First-principles data

[r2SCAN+rVV10] Bi2WO4(TeO3)2 in C2/c: maximum phonon frequency = 899 cm^-1, highest zone-center longitudinal optical phonon frequency = 899 cm^-1, centroid of the phonon DOS = 329 cm^-1, equivalent Debye temperature for the first phonon frequency moment = 632 K, widest phononic band gap = 63 cm^-1, vibrational energy at 0 K = 61.2 meV per atom
[r2SCAN + spin-orbit coupling] ordered Mg0.25Cd0.75O in P-43m (remark: The undoped crystal's own electrons and holes change the coefficient by 10 μV/K or more up to 10¹⁸ per cm³ at 600 K and up to 10¹⁹ at 900 K, and the second set's often at heavier doping and lower temperature too. Those values, of which some even have their sign reversed, hang on the gap, and on giving electrons and holes the same relaxation time. r2SCAN usually makes a gap too narrow. HSE06 gives these bands a gap of 1.83 eV): undoped Seebeck coefficient α at 600 K (scattering rate ∝ DOS) = -611 μV K⁻¹, undoped Seebeck coefficient α at 900 K (scattering rate ∝ DOS) = -377 μV K⁻¹
[DFT (r2SCAN)] SnTe3O8 in Ia-3: maximum phonon frequency = 847 cm^-1
[r2SCAN + spin-orbit coupling] NaHgPO4 in Cmcm, electron carriers: maximum PF/τ at room temperature = 3.3 ×10¹⁰ W/(m K² s), maximum PF/τ at 600 K = 9.0 ×10¹⁰ W/(m K² s), maximum PF/τ at 900 K = 16 ×10¹⁰ W/(m K² s)
[DFT (r2SCAN)] cryolite-type Na3ScCl6: one-dimensional r.m.s. amplitude of vibration of sodium atoms at 298 K = 0.188 Å, one-dimensional r.m.s. amplitude of vibration of scandium atoms at 298 K = 0.120 Å, one-dimensional r.m.s. amplitude of vibration of chlorine atoms at 298 K = 0.159 Å
[HSE06 + spin-orbit coupling] Sr2GeN2 in Cmce: ratio of a-axis electrical conductivity to relaxation time at room temperature without doping = 7.7 ×10¹⁸ per Ω m s, ratio of a-axis electrical conductivity to relaxation time at 600 K without doping = 16 ×10¹⁸ per Ω m s, ratio of a-axis electrical conductivity to relaxation time at 900 K without doping = 25 ×10¹⁸ per Ω m s, σ_bb/τ at zero doping and T = 300 K = 0.71 ×10¹⁸ per Ω m s, σ_bb/τ at zero doping and T = 600 K = 1.4 ×10¹⁸ per Ω m s, σ_bb/τ at zero doping and T = 900 K = 1.9 ×10¹⁸ per Ω m s
[r2SCAN and r2SCAN+rVV10] BaGa2GeSe6 in P1: RI for light linearly polarised in the direction θ = 48° (from z), φ = −119° (from x) = 2.525, RI for light linearly polarised in the direction θ = 82° (from z), φ = 144° (from x) = 2.547, RI for light linearly polarised in the direction θ = 43° (from z), φ = 46° (from x) = 2.637
[DFT (r2SCAN)] Mg2CdO3 in Cc (remark: signs depend on the cell's orientation): e31 = 0.41 C/m², e32 = 0.46 C/m², e33 = -0.92 C/m², e35 = -0.03 C/m²